Simulation summary

We ran GGA-PBEsol on YSc3InN5 (space group Cm) (-1% biaxial strain in the (010) plane) and found that its maximum first-shell bond length around nitrogen is 2.400 Å and its out-of-plane strain normal to (010) is 0.530 %.